Calculated properties

crystal; case; method; remark; Ea,app (from the gas-phase reactant) [eV]; transition-state destabilisation relative to the clean surface, both energies referenced to the gas (positive = less stable) [eV]
the reaction HCOOH* → CHOH* + O* on Ru(10-15) precovered with 8.9 CO per nm²; 1.35 nm² cell; rev-vdW-DF2; "this method missed its lab check on clean surfaces' barriers; the barrier may be too high, as the path starts above the reactants' lowest state; the layer rearranges into a higher form than its reference, and a lower one may exist; the search may have missed a lower arrangement of the layer"; 0.37; 0.92